formula; case; theory; remark; result
a shorted capacitor of wurtzite Al0.67Sc0.33N (0001) between Mo(110) electrodes; 10 cation planes thick, ordered alloy with zigzag chains of the rarer cation, bcc Mo strained to fit the film, abrupt single-domain model, planes counted from the interface that the polarization points away from; r²SCAN+rVV10; not checked against measurements; "cation ⟨q_Bader⟩ in cation layer 1 2.18 e; cation ⟨q_Bader⟩ in cation layer 2 2.23 e; cation ⟨q_Bader⟩ in cation layer 3 2.23 e; cation ⟨q_Bader⟩ in cation layer 4 2.23 e; cation ⟨q_Bader⟩ in cation layer 5 2.23 e; cation ⟨q_Bader⟩ in cation layer 6 2.23 e"
amorphous HfO2/amorphous Al2O3 heterostructure; "Hf atom (bonded to 6 O at 1.92 to 2.23 Å; 3.0 Å from the defect's centre; 5.9 Å into the amorphous HfO2 from the interface) at interstitial H (charge +1; 4.7 Å into the amorphous HfO2 from the interface) in a stack"; r²SCAN ΔSCF on HSE06 geometries; "atoms' shifts narrowly missed their lab check; one small model of the interface; the frozen core made Hf's shifts 21% too large in test molecules"; ΔE_B(Hf 4f) relative to the same atom in the defect-free system 0.15 eV